{"formula": "a-Si:H (10% H, H12Si108 cell)", "case": "reaction Si-Si + CH3OH → Si-OCH3 + H-Si of one molecule with one Si-Si bond, one typical bond, r = 2.38 Å, CN = 4 for the attacked Si and 4 for the leaving Si, all neighbors Si, leaving-atom angles to the bond 96°/110°/131°", "xc": "r2SCAN on r2SCAN+rVV10 geometries", "remark": "barely checked against measurements; a learned potential made the glass; other bonds change too; some cells of the glass have a lower form; probably about 0.2 eV too low, to judge by coupled cluster on molecules; the highest of 2 saddles", "barrier height ΔE‡ relative to the infinitely separated molecule and glass [eV]": 3.26}
{"formula": "amorphous SiBCN with 8 at.% H (Si28B24N54C8H10 model)", "case": "reaction B-N + CH3OH → B-OCH3 + H-N of one molecule with one B-N bond, at one representative 1.43 Å bond, attacked B coordinated to 2 N and 1 C, leaving N coordinated to 2 B and 1 Si at 107° and 120° to that bond", "xc": "r2SCAN on r2SCAN+rVV10 geometries", "remark": "barely checked against measurements; the glass is a bond-switching model; other bonds change too; this glass's gap and easiest reactions may be those of defects; probably about 0.2 eV too low, to judge by coupled cluster on molecules; the highest of 2 saddles; the H passes by way of another atom; the attacked bond doesn't fully break", "barrier height ΔE‡ relative to the infinitely separated molecule and glass [eV]": 1.35, "activation energy relative to the molecule's lowest-energy state next to the bond [eV]": 1.89}
{"formula": "glassy Al3O3N", "case": "reaction Al-N + NH3 → Al-NH2 + H-N of one molecule with one Al-N bond, avg. over 2 typical bond sites", "xc": "r2SCAN+rVV10", "remark": "barely checked against measurements; a learned potential made the glass; probably about 0.2 eV too low, to judge by coupled cluster on molecules; the search is unsure in glasses with a metal; the molecule may have easier ways to react; at some sites the attacked bond doesn't fully break; at some sites it includes a lasting rearrangement of the glass", "barrier height ΔE‡ relative to the infinitely separated molecule and glass [eV]": 3.39}
{"formula": "glassy SnO2", "case": "reaction Sn-O + H2O → Sn-OH + H-O of one molecule with one Sn-O bond, min. found across such bonds", "xc": "r2SCAN on r2SCAN+rVV10 geometries", "remark": "barely checked against measurements; a learned potential made the glass; probably about 0.2 eV too low, to judge by coupled cluster on molecules; the search is unsure in glasses with a metal; the molecule may have easier ways to react; the attacked bond doesn't fully break", "barrier height ΔE‡ relative to the infinitely separated molecule and glass [eV]": -0.50}